Simulation summary

[DFT-PBEsol] Ti2NO (R-3m, no. 166): V/N = 9.5 A^3/atom
[GFN1-xTB (tight binding)] WSSe, atomically thin sheet, uniaxially strained in-plane by +3%, normal to a shortest lattice vector, remaining dimensions unchanged: effective mass of electrons = 0.42 m_0
[DFT-PBE] wurtzite boron monophosphide (P6_3mc, no. 186): C33 = 450.2 GPa, C44 = 134.5 GPa, isotropic Poisson ratio (VRH) = 0.123, theoretical Vickers hardness (Hv, empirical model) = 24.59 GPa, longitudinal wave speed cL in a polycrystal = 11.33 km s⁻¹, transverse wave speed cT in a polycrystalline solid = 7.428 km s⁻¹; vs experiment: BP (F-43m): Poisson's ratio = 0.19; BP (cubic, F-43m): Knoop hardness = 3200 kgf/mm² (298 K)
[HSEsol] KAuBrI (R3m, no. 160), 1.5 GPa: computed energy gap = 1.13 eV